{"formula": "W2S3Se", "sg": "Pc, #7", "case": "freestanding sheet, 2L", "xc": "HSE06+D3", "cleavage energy E_cl [J/m²]": 0.4}
{"formula": "In6P5As", "sg": "Pm, #6", "case": "Si substituting for P (site 2 of 5), on 1 of 10 sublattice sites", "xc": "TPSS", "remark": "doubtful", "cell spin magnetic moment [μB]": 0.252, "maximum spin magnetic moment on a single atom [μB]": 0.030}
{"formula": "Y2PtAs2", "case": "(11-20) thin film, around 8 Å in thickness, indices relative to the ordered structure's axes", "xc": "r²SCAN", "E_vac − E_CBM [eV]": 3.7}
{"formula": "Ir4Ni5", "sg": "I4/mmm", "xc": "optB86b-vdW+SOC", "electronic density of states near the Fermi level (within about 0.4 eV) [states/eV per atom]": 1.439}
{"formula": "In2BSb3 (100) surface", "sg": "I-4m2, #119", "case": "8.5 Å slab", "xc": "GGA-PBEsol", "workfunction [eV]": 4.3}
{"formula": "Pd2Te2SeS (100) surface", "sg": "P21, #4", "case": "12.2 Å slab", "xc": "r²SCAN", "workfunction [eV]": 4.9}
{"formula": "Hf4ZrC2N3 (100) surface", "sg": "C2/m, #12", "case": "18.6 Å slab", "xc": "GGA-PBEsol", "workfunction [eV]": 3.8}
{"formula": "SnGe6Si", "sg": "Amm2, #38", "xc": "HSE", "calculated maximum gap around the Fermi energy [eV]": 0.256, "calculated gap between the highest occupied and lowest unoccupied levels [eV]": 0.256}
{"formula": "CdZn4Te5", "sg": "Cm, #8", "xc": "HSE", "calculated maximum gap around the Fermi energy [eV]": 2.014, "calculated gap between the highest occupied and lowest unoccupied levels [eV]": 2.014}
{"formula": "Ag2AsSe3", "sg": "Imm2, #44", "xc": "HSE", "electronic density of states near the Fermi level (within about 0.2 eV) [states/eV per atom]": 0.213}
{"formula": "Ta8Nb3 (001) surface", "sg": "C2/m, #12", "case": "10.9 Å slab", "xc": "HSE", "electronic density of states near the Fermi level (within about 0.2 eV) [states/eV per atom]": 0.962}
{"formula": "beta-OsP4", "sg": "P-1", "xc": "MGGAC", "optical absorption threshold at 10 per micron [eV]": 2.528, "reflectance R at λ = 589 nm [%]": 37.02, "n at 589 nm": 4.107, "k (589 nm)": 0.067, "n at 193 nm": 2.631, "k (193 nm)": 2.971}
{"formula": "MgNiO3", "sg": "R-3", "xc": "MS2", "calculated band gap [eV]": 2.0}
{"formula": "Mg6AuGa (100) surface", "sg": "I4/mmm, #139", "case": "7.4 Å slab", "xc": "GGA-PBEsol", "calculated band gap [eV]": 0.0}
{"formula": "Rb5Hg19", "sg": "I4/m, #87", "case": "Al substituting for Hg (4-fold site), on 1 of 19 sublattice sites", "xc": "v2-sregTM", "electronic density of states near the Fermi level (within about 0.4 eV) [states/eV per atom]": 0.405}
{"formula": "Ti2PtAl3", "sg": "P63/mmc, #194", "case": "neutral Al-on-Pt antisite, 36-atom simulation cell, with respect to the elemental phases", "xc": "BEEF-vdW", "remark": "doubtful: it includes the strain energy of another functional's geometry", "defect formation energy [eV]": 1.8}
{"formula": "Rb2O", "case": "(10-10) film, about 14 Å thick, with K for the outermost Rb", "xc": "HSE", "E_vac − E_CBM [eV]": 1.2}
{"formula": "monoclinic La2MnNiO6 (010) surface", "case": "5.4 Å slab", "xc": "GGA-PBEsol", "net magnetization [μB/atom]": 0.5}
{"formula": "Hf5In (10-10) surface", "sg": "P-62m, #189", "case": "18.8 Å slab", "xc": "LDA", "remark": "doubtful: it includes the strain energy of another functional's geometry", "surface energy per unit area [J/m²]": 2.5}
{"formula": "Y3MnAl3Ge2", "sg": "P-62m", "case": "(10-10) surface, 11.9 Å film", "xc": "PBEsol+DMFT", "remark": "not the ground state", "largest long-lived d-shell local moment in the paramagnetic state [μB]": 2.679, "instantaneous d-shell moment (maximum over sites) [μB]": 3.026}
{"formula": "xenotime-type ScAsO4 (110) surface", "case": "7.1 Å slab", "xc": "r²SCAN", "ionization potential [eV]": 8.2}
{"formula": "ZrSnS4 (110) surface", "sg": "Imma, #74", "case": "10.3 Å slab", "xc": "r²SCAN", "ionization potential [eV]": 6.4}
{"formula": "MnAu2Zn (110) surface", "sg": "Fm-3m, #225", "case": "4.4 Å slab", "xc": "r2SCAN+rVV10", "calculated band gap [eV]": 0.0}
{"formula": "SrCu2Si2", "sg": "I4/mmm", "case": "Ag substituting for Cu, 1 in 10", "xc": "PET-MAD-S 1.6 (machine-learned potential)", "substitutional energy [eV]": 0.3}